First-principles data

SrCaSCl2 [P2/m] | rVV10 | hole effective mass m_h* harmonically averaged over directions 1.074 m_0 | arithmetic mean of the Voigt and Reuss shear moduli 13.40 GPa | Hill-averaged Young's modulus 34.25 GPa | highest Gamma-point phonon wavenumber of the calculated cell 257.0 1/cm | formation energy referenced to the R-3m phases of Ca2SCl2 and Sr2SCl2 7.907 meV atom⁻¹ | Poisson's ratio ν_H in the Hill approximation 0.278